Calculated properties

reaction Al(N(CH3)2)(iPr-amd)* → Al(N(CH3)2)* + iPr-amd* on Al/Cu-terminated θ-CuAl2(101), iPr-amd: N,N'-diisopropylacetamidinate by optB88-vdW//rev-vdW-DF2 (remark: this method puts whole depositions too far uphill) => reaction energy E_rxn, non-interacting separate adsorbates 0.71 eV
zircon-type hafnium orthosilicate, manganese atom occupying a hafnium lattice site, charge -2, spin 5/2, about D2d symmetry, nucleus: Si with 4 O at 1.60 to 1.64 Å, 3.0 Å from the atom with the most spin, mean of 2 alike by DD-PBE0 on HSE06 geometries (remark: the isotropic part lacks core polarization) => ²⁹Si isotropic hyperfine coupling constant 0.15 MHz, ²⁹Si dipolar hyperfine coupling T (A∥ = a_iso + 2T) -0.55 MHz
aqueous cleavage of the Si-Ge bond of SiH-Ge at a corner of a ten-atom cage cut from silicon and capped with H, as on a (111) face, with Si elsewhere (a cluster model of SiGe) by HF, plus 3 explicit H2O, etchant conc. 1 M, proceeding associatively by PBE0-D3(BJ)/SMD//B3LYP-D4 (remark: this method missed its lab check; no saddle was found, so a constrained structure stands in for it) => G_rel(TS2) at 25 °C (Si–Ge bond rupture, isolated reactants = 0) 119.8 kJ/mol
Cu(100) (clean surface), C atom (in C2H5Zn; bonded to 3 H and C) of the adsorbed product of the step ZnEt2 → ZnEt* + Et*, adsorbed at a surface density of 0.99 × 10¹⁴ per cm² by PBEsol ΔSCF on r2SCAN+rVV10 geometries (remark: not checked against measurements; the product may have lower forms) => C 1s core-level shift vs. C bonded to 3 H and C in gaseous DEZ (adsorbate-free surface work function added) -1.34 eV
diamond(100)-(2×1), with one H on each dimer atom, etch step (*C)2(*CH)CH + HF(g) → (*C)2CHF + *CH2 (HF breaking the C-C dimer bond), 1.01 nm² surface cell by r2SCAN+rVV10 => zero-point energy term ΔZPE in the reaction barrier from the adsorbed state -0.05 eV, ZPE(TS) − ZPE(separated reactants) -0.02 eV, ZPE correction to the reactant adsorption energy 0.03 eV, zero-point energy difference, product minus isolated reactants 0.21 eV
bare GaAs(111)A(2×2) slab, reaction P2(g) → P2* (adsorption of a growth species), 1.66 nm² surface cell by HSE06-D3(BJ)//r2SCAN+rVV10 (remark: not checked against measurements) => energy change on adsorption ΔE -1.16 eV
wurtzite ZnO doped with 25% Ca on the cation sites, (0001)-oriented film at 0% biaxial strain, single Zn36Ca12O48 special quasirandom structure by r2SCAN+rVV10 => Bader charge of Ca (average) 1.53 e, Bader charge of O (average) -1.33 e
intermediate species in Si–O bond rupture through attack of OH⁻ on Si(OH)F2-OSiH3 (a molecular model of SiO2) in aqueous medium, 2 further explicit waters, etchant at 1 mol/L, associative path; at this point: adduct by ωB97M-V/SMD//B3LYP-D4 => WBI(Si–O_leaving) 0.67, central Si atomic charge (IAO) 1.95 e, IAO partial charge of the leaving oxygen atom -1.03 e
the product complex of the gas-phase protolysis Ru(C2H5)Cp(CO)2 + CH3SH → Ru(C2H5)(CH3S)(CO)2 + CpH, singlet by ωB97X-D3(BJ) => d(H–C) for the bond formed by the reaction 1.10 Å, Mayer bond order (MBO) of the H–C bond created during the reaction 0.90
tetragonal PbTiO3 (space group P4mm), interstitial Ag by r2SCAN with HSE06 band edges (remark: a lower state may be missing; such peaks were too low in GaN) => luminescence band maximum for radiative capture of an electron by the defect with charge +3 1.42 eV
amorphous In-Ga-Zn oxide (In:Ga:Zn = 2:1:3), metal with a share of the trapped electrons at interstitial H (charge -1; with two electrons trapped on metals) by DFT-r2SCAN (remark: such values missed their lab check, which had only other elements; a learned potential made the glass; some sites may ionize in a larger cell; some sites aren't minima in HSE06; most sites include a lasting rearrangement of the glass; most sites are probably less stable than at charge +1) => average absolute ¹¹⁵In quadrupole coupling constant C_Q over 29 sites occupied by In 311 MHz, smallest absolute ¹¹⁵In quadrupole coupling constant C_Q among 29 sites where the atom is In 150 MHz, highest absolute value of C_Q(¹¹⁵In) across 29 sites occupied by indium 543 MHz, SD (1σ) of abs(C_Q) for ¹¹⁵In over 29 In sites 103 MHz, unsigned ¹¹⁵In QCC (C_Q), avg. of the 6 sites with In–O CN of 3 287 MHz, unsigned ¹¹⁵In QCC (C_Q), avg. of the 15 sites with In–O CN of 4 306 MHz
otherwise H-covered 3C-SiC(001)-2×1, reaction SiH3* + H* → SiH2* + H2(g) (elimination from an adsorbed fragment; the group's H leaves with the other site's H) at the two atoms of one dimer (Si-SiH3 and Si-H), 1.52 nm² cell by r2SCAN+rVV10 (remark: not checked against measurements; the path's product lies well above the lowest) => E_rxn to fully separated products 2.83 eV, reaction energy to the adsorbed products, before desorption 2.74 eV, product desorption energy 0.08 eV
cubic boron monoarsenide (space group No. 216), copper atom occupying a boron lattice site, net spin moment: 1 μB for charge -1, 0 μB for charge -2 by DFT-r2SCAN (remark: this method missed its lab check) => transition level ε(-1/-2) measured from the VBM 0.81 eV, transition level ε(-1/-2) measured down from the CBM 0.57 eV
β-ZrF4(100) slab with one ZrF4 unit added, reaction Zr(OCH3)4* → Zr(OCH3)4(g) at the added Zr atom (originally bonded to 6 F), 1.54 nm² surface cell by ωB97M-V//r2SCAN+rVV10 (remark: not checked against measurements) => energy required for desorption of the etch product 3.39 eV
Ge4Se3S (space group No. 2), bismuth atom occupying a selenium lattice site, ordered-alloy cell, site 2i, Ge coordination number 3, mean interatomic distance to these Ge atoms 2.57 Å by DFT-HSE06 (remark: spin-orbit coupling matters here, and is left out; may be too deep; a charge may not be stable; a less sure level; not checked against measurements) => transition level ε(+1/0) measured from the VBM 0.27 eV, transition level ε(+1/0) measured down from the CBM 1.20 eV
am-In2O3, In atom (neighbours O at 2.16, 2.20, 2.20, 2.20 and 2.21 Å; H at 1.90 Å; nearest metal In at 3.10 Å; 1.9 Å from the defect) at an O vacancy holding one H (charge +1; as H on metal; the missing O was bonded to 4 In; nearest metals In at 2.0 Å, In at 2.1 Å, In at 2.2 Å, In at 2.9 Å and In at 3.5 Å) by LAK on r2SCAN geometries (remark: such values missed their lab check, which had only other elements; a learned potential made the glass) => ¹¹⁵In C_Q 87 MHz, quadrupolar asymmetry 0.33
the reaction Al(CH3)2Cl* → Al(CH3)Cl* + CH3* on Al/Co-terminated CoAl(110) precovered with 6.6 Cl per nm², 0.91 nm² cell by RPBE//rev-vdW-DF2 (remark: may include the slab's own magnetism; the program warned about an electronic state; the layer rearranges into a higher form than its reference, and a lower one may exist; any barrier to entering the layer is left out) => transition-state energy relative to the gas-phase reactant 1.59 eV
amorphous In-Zn oxide (In:Zn = 1:3), Zn atom (bonded to 5 O; to 4 O without the defect; 3.59 Å from the defect) at interstitial H (charge -1; as H on metal; nearest metals Zn at 1.6 Å, Zn at 1.7 Å, Zn at 2.8 Å, Zn at 3.1 Å and Zn at 3.2 Å) by DFT-r2SCAN (remark: such values missed their lab check; a learned potential made the glass; usually not the lowest form at this charge; includes a lasting rearrangement of the glass) => ⁶⁷Zn quadrupolar coupling constant C_Q -25.1 MHz, quadrupolar asymmetry 0.36
HfO2 (space group Pca21), N on O's site next to N on O's site, charge +1, spin 1/2, on the O site with 3 Hf at a mean 2.10 Å and the O site with 3 Hf at a mean 2.10 Å, about C1 symmetry, nucleus: Hf with 6 O at 2.04 to 2.25 Å and 1 N at 2.35 Å, 3.2 Å from the atom with the most spin by DFT-HSE06 (remark: the electron may be partly the host's own) => Voronoi atomic spin population ρ 0.036 electrons, net s-electron spin within the atom's projector augmented-wave sphere 0.002 electrons, p-orbital spin population in the atom's PAW sphere 0.003 electrons, atomic d spin population ρd (PAW sphere) 0.026 electrons
low-k organosilicate glass (SiCOH) with a 1:1 CH3:Si ratio (Si22C22O33H66 supercell), reaction Si-O + CH3OH → Si-OCH3 + H-O of one molecule with one Si-O bond, mean value for 3 representative bonds by r2SCAN on r2SCAN+rVV10 geometries (remark: the same calculation in r2SCAN+rVV10 missed its lab check on reaction energies; the glass is a bond-switching model) => overall reaction energy from the free gas molecule and guest-free glass to the product (negative if downhill) 0.46 eV
pentatitanium trisilicide (Ti5Si3) (space group No. 193), interstitial boron diffusion, B surrounded by 2 Si and 4 Ti at the rate-determining saddle point for three-dimensional diffusion by DFT-r2SCAN => shortest boron-silicon distance 1.99 Å, shortest boron-titanium distance 2.02 Å, distance from B to the nearest ideal Ti lattice site 1.50 Å, jump length of B 2.29 Å
one Sr atom on suspended single-layer 1T-PtS2 with a closest-spaced pair of V_S, one per face by r2SCAN+rVV10 (remark: this method missed its lab check; the empty opening is metastable) => adsorption energy at the most stable site, relative to the isolated atom (positive = bound) 5.33 eV, relative energy of the permeation transition state (reference: isolated atom) -2.82 eV, E_f at the lowest-energy site (μ_Sr = bulk Sr) -3.35 eV, relative energy of the pass-through transition state (zero: Sr atom in its bulk) -0.84 eV, energy relative to an adatom on the pristine sheet at its deepest site -2.29 eV, energy relative to an adatom on the pristine sheet at the transition state for passing through 0.22 eV
orthorhombic Hf0.5Zr0.5O2 MIM structure (W(001) electrodes, O excess of 6.0 atoms/nm²), Hf atom (bonded to 6 O at 2.02 to 2.71 Å and 1 N at 2.14 Å; bonded to the added N; 3.0 Å into the orthorhombic Hf0.5Zr0.5O2 from the electrode's outer plane that the polarization points away from) at N on O's site (1.3 Å outside the electrode's outer plane that the polarization points away from) in a stack by PBEsol ΔSCF on r2SCAN geometries (remark: atoms' shifts narrowly missed their lab check; one small model of the interface; the stack has a lower, rebuilt form; the frozen core made Hf's shifts 21% too large in test molecules) => defect-induced shift in the Hf 4f binding energy of the same atom -0.33 eV, contribution of initial-state effects to the hafnium 4f XPS shift compared with the same atom without the defect -0.17 eV, final-state relaxation contribution to the Hf 4f BE shift vs. the same atom with no defect -0.16 eV
Co(acac)2/O2 thermal ALD process for Co on Co(0001), doses: 10 Pa for 2 s then 100 Pa for 10 s, with 5 s purges, acac: acetylacetonate by a mean-field microkinetic model on r2SCAN+rVV10//rev-vdW-DF2 (worse than guessing on published processes) (remark: this model missed its lab check; the growth of metal is probably false, as such processes give oxides; the model has no sink for the precursor's carbon, so any that stays limits growth; the precursor may be bound too weakly, as this method favours another spin; saturation is unsure, as dense layers rebuild the surface; self-limited growth, with solid Co3O4 favoured) => net Co GPC at 200 °C 1.9 atoms/nm²